First-principles data

According to r2SCAN molecular dynamics, a recoiling B atom in BN (hexagonal BN structure, bonded to 3 N, 192-atom cell at 0 K, at r2SCAN+rVV10's lattice, kicked along [0.37 -1 0.63 0.62], 58° from pointing at a bonded neighbour, on a line that passes 0.6 Å from the N atom 4.1 Å ahead) has a maximum PKA displacement at a recoil energy of 24.8 eV of 3.15 Å, a maximum PKA displacement at a recoil energy of 29.7 eV of 3.62 Å, a maximum PKA displacement at a recoil energy of 35.7 eV of 4.87 Å, a maximum PKA displacement at a recoil energy of 39.1 eV of 5.57 Å and a maximum PKA displacement at a recoil energy of 42.8 eV of 5.72 Å.

According to r2SCAN molecular dynamics, a knocked-on phosphorus atom in indium monophosphide (F-43m) (bonded to 4 In, 144-atom cell at 0 K, kicked along [0.75 0.4 1], 54° from pointing at a bonded neighbour, on a line that passes 1.4 Å from the P atom 3.9 Å ahead) (remark: may be off, as a trajectory didn't conserve energy well) has a maximum PKA displacement at a recoil energy of 10.9 eV of 5.47 Å.

At the r2SCAN molecular dynamics level, a knocked-on nitrogen atom in disilicon dinitride oxide (sinoite structure, axes c < b < a, bonded to 3 Si, 200-atom cell at 0 K, kicked along [-0.17 1 -0.64], 54° from pointing at a bonded neighbour, on a line that passes 1.4 Å from the Si atom 1.0 Å ahead) shows a maximum PKA displacement at a recoil energy of 11.9 eV of 1.32 Å, a maximum PKA displacement at a recoil energy of 14.3 eV of 1.61 Å, a maximum PKA displacement at a recoil energy of 15.7 eV of 2.12 Å and a maximum PKA displacement at a recoil energy of 17.2 eV of 2.82 Å.

At the r2SCAN molecular dynamics level, a knocked-on antimony atom in gallium(III) antimonide (F-43m) (bonded to 4 Ga, 144-atom cell at 0 K, kicked along [-0.08 -1 -0.75], 33° from pointing at a bonded neighbour, on a line that passes 0.7 Å from the Sb atom 4.3 Å ahead) shows a maximum PKA displacement at a recoil energy of 6.91 eV of 1.81 Å, a maximum PKA displacement at a recoil energy of 8.29 eV of 2.10 Å, a maximum PKA displacement at a recoil energy of 9.95 eV of 2.39 Å, a maximum PKA displacement at a recoil energy of 11.9 eV of 2.65 Å, a maximum PKA displacement at a recoil energy of 14.3 eV of 2.90 Å and a maximum PKA displacement at a recoil energy of 15.7 eV of 3.02 Å.

At the r2SCAN molecular dynamics level, a knocked-on tellurium atom in diantimony tritelluride (tetradymite structure, bonded to 3 Sb, 140-atom cell at 0 K, at r2SCAN+rVV10's lattice, kicked along [-0.48 1 -0.52 -0.01], 46° from pointing at a bonded neighbour, on a line that passes 0.2 Å from the Te atom 4.3 Å ahead) shows a maximum PKA displacement at a recoil energy of 6.91 eV of 2.55 Å, a maximum PKA displacement at a recoil energy of 8.29 eV of 3.27 Å, a maximum PKA displacement at a recoil energy of 9.95 eV of 3.73 Å, a maximum PKA displacement at a recoil energy of 11.9 eV of 4.05 Å, a maximum PKA displacement at a recoil energy of 13.1 eV of 4.22 Å and a maximum PKA displacement at a recoil energy of 14.3 eV of 4.38 Å.

According to r2SCAN molecular dynamics, a knocked-on fluorine atom in aluminium trifluoride (α-AlF3 structure, bonded to 2 Al, 176-atom cell at 0 K, kicked about 3° off the line of one of its bonds, away from that neighbour, 29° from pointing at a bonded neighbour, 57° from the c axis, on a line that passes 0.8 Å from the F atom 5.0 Å ahead) has a maximum PKA displacement at a recoil energy of 11.9 eV of 1.38 Å, a maximum PKA displacement at a recoil energy of 14.3 eV of 1.58 Å, a maximum PKA displacement at a recoil energy of 17.2 eV of 1.77 Å, a maximum PKA displacement at a recoil energy of 20.6 eV of 1.91 Å, a maximum PKA displacement at a recoil energy of 24.8 eV of 2.03 Å and a maximum PKA displacement at a recoil energy of 29.7 eV of 2.20 Å.

According to r2SCAN molecular dynamics, a knocked-on arsenic atom in aluminium arsenide (F-43m) (bonded to 4 Al, 144-atom cell at 0 K, kicked about 3° off [110], 33° from pointing at a bonded neighbour, on a line that passes 0.2 Å from the As atom 4.0 Å ahead) has a maximum PKA displacement at a recoil energy of 6.91 eV of 1.64 Å, a maximum PKA displacement at a recoil energy of 8.29 eV of 1.89 Å, a maximum PKA displacement at a recoil energy of 9.95 eV of 2.19 Å, a maximum PKA displacement at a recoil energy of 11.9 eV of 2.55 Å, a maximum PKA displacement at a recoil energy of 14.3 eV of 2.92 Å and a maximum PKA displacement at a recoil energy of 17.2 eV of 3.26 Å.

According to r2SCAN molecular dynamics, a knocked-on molybdenum atom in moly disulfide (2H polytype, bonded to 6 S, 150-atom cell at 0 K, at r2SCAN+rVV10's lattice, kicked along [1 -0.71 -0.29 -0.73], 24° from pointing at a bonded neighbour, on a line that passes 1.0 Å from the S atom 2.2 Å ahead) has a maximum PKA displacement at a recoil energy of 6.91 eV of 0.83 Å, a maximum PKA displacement at a recoil energy of 11.9 eV of 1.38 Å, a maximum PKA displacement at a recoil energy of 17.2 eV of 3.05 Å, a maximum PKA displacement at a recoil energy of 18.8 eV of 3.38 Å and a maximum PKA displacement at a recoil energy of 20.6 eV of 3.78 Å.